Calculated properties

We ran r2SCAN on Cu1 Ni6 Zn1 (P-6m2, no. 187) and found that its nickel 3d occupation number per atom is 8.9, its DOS-weighted average of E − EF over occupied Ni 3d states is -2.00 eV, its copper 3d occupation number per atom is 9.7, its DOS-weighted average of E − EF over occupied Cu 3d states is -3.04 eV, its zinc 3d occupation number per atom is 10 and its DOS-weighted average of E − EF over occupied Zn 3d states is -7.40 eV.

When Ge1 Mo1 Ti2 (P4/mmm, no. 123) is calculated with r2SCAN, the titanium 3d occupation number per atom is 2.9, the DOS-weighted average of E − EF over occupied Ti 3d states is -1.97 eV, the molybdenum 4d occupation number per atom is 5.5, the DOS-weighted average of E − EF over occupied Mo 4d states is -2.11 eV, the germanium 4s occupation number per atom is 1.3 and the DOS-weighted average of E − EF over occupied Ge 4s states is -9.69 eV.

When Au6 Cu2 Ge1 (C2/m, no. 12) is calculated with r2SCAN, the germanium 4p occupation number per atom is 3.0 and the DOS-weighted average of E − EF over occupied Ge 4p states is -4.51 eV.

We ran r2SCAN on Cu3 Te3 Y1 (R-3, no. 148) and found that its yttrium 4d occupation number per atom is 2.0, its copper 3d occupation number per atom is 9.8, its band center ε_3d − E_VBM of occupied Cu states is -2.70 eV, its tellurium 5s occupation number per atom is 1.7, its band center ε_5s − E_VBM of occupied Te states is -12.04 eV and its tellurium 5p occupation number per atom is 4.7.

We ran r2SCAN+rVV10 on C10H18Cu3N4O16P4 (P-1, no. 2) and found that its carbon 2p occupation number per atom is 2.8, its band center ε_2p − E_VBM of occupied C states is -5.34 eV, its phosphorus 3p occupation number per atom is 1.3, its band center ε_3p − E_VBM of occupied P states is -5.60 eV, its oxygen 2p occupation number per atom is 5.0 and its band center ε_2p − E_VBM of occupied O states is -3.50 eV.

We ran r2SCAN+rVV10 on Cr1 Sb2 Se4 (C2/m, no. 12) and found that its chromium 3d occupation number per atom is 4.8, its DOS-weighted average of E − EF over occupied Cr 3d states is -2.39 eV, its antimony 5s occupation number per atom is 1.9, its DOS-weighted average of E − EF over occupied Sb 5s states is -9.49 eV, its antimony 5p occupation number per atom is 2.5 and its selenium 4p occupation number per atom is 4.5.

When C2H6N8O3Pb (P21/c, no. 14) is calculated with r2SCAN+rVV10, the oxygen 2p occupation number per atom is 5.0, the band center ε_2p − E_VBM of occupied O states is -3.62 eV, the nitrogen 2p occupation number per atom is 3.3, the band center ε_2p − E_VBM of occupied N states is -3.89 eV, the hydrogen 1s occupation number per atom is 0.4 and the band center ε_1s − E_VBM of occupied H states is -6.65 eV.

When Co3 Sc2 Sn1 (P63/mmc, no. 194) is calculated with r2SCAN, the scandium 3d occupation number per atom is 1.9, the DOS-weighted average of E − EF over occupied Sc 3d states is -2.07 eV, the cobalt 3d occupation number per atom is 7.8, the DOS-weighted average of E − EF over occupied Co 3d states is -2.59 eV, the tin 5s occupation number per atom is 1.4 and the DOS-weighted average of E − EF over occupied Sn 5s states is -8.56 eV.